| crystal | symmetry | method | result |
|---|---|---|---|
| NaMn2InS4 | P-3m1 | DFT-r2SCAN | calculated band gap 1.79 eV |
| Ni3TeI5 | P31m | DFT-r2SCAN | volume 30.5 Å³ per atom |